DFT results

At the HSE06-D3(BJ)//r2SCAN+rVV10 with a ωB97M-V cluster correction level, the reaction O-MoCl4* + H2 → O-MoHCl3* + HCl (co-reactant's ligand exchange; following O-H* + MoCl5 → O-MoCl4* + HCl; the grafted Mo is bonded to one O of the surface) on α-cristobalite SiO2(101) with 4.9 single silanols per nm² (1.63 nm² cell) (remark: not checked against measurements) shows an E$_{ads}$ of the unreacted molecule (negative = bound) of -0.08 eV, a reaction energy after desorption of the gaseous product, relative to the separated reactants of 0.60 eV, a reaction energy from separated reactants to adsorbed products, before desorption of 0.32 eV and a desorption energy of the gaseous product of 0.29 eV. According to rev-vdW-DF2, the reaction Al(EtCp)I* → AlI* + (EtCp)* on Al/Ni-terminated NiAl(110) (remark: this method puts whole depositions too far uphill) has a reaction energy for separately adsorbed reactants and products of 0.28 eV. According to PBEsol ΔSCF on r2SCAN+rVV10 geometries, a Sn atom (in C6H18N3Sn; bonded to 3 N) of reacted Sn(NMe2)4 (split into C6H18N3Sn (on Si) and C2H6N (on Si)) on bare Si(100), with buckled dimers (p(2×2)) (coverage 0.85 per nm²) (remark: its lab check passed, but had no case like this; its calibration, in a metal, may not carry over; other products may be lower) has a Sn 3d5/2 BE (vs. E$_{vac}$ of the adsorbate-free surface, one-point calibration to experiment) of 491.19 eV. According to HSE06-D3//r2SCAN+rVV10, atomic Cl adsorbed on bare Si0.5Ge0.5(100), with buckled dimers (p(2×2)) (coverage 0.82 per nm²) (remark: the same calculation in r2SCAN+rVV10 missed its lab check; one random arrangement of the alloy) has an energy of adsorption, negative when adsorption is favorable of -3.85 eV and an adsorption energy per half Cl$_2$ molecule consumed, free Cl$_2$ as reference of -2.54 eV.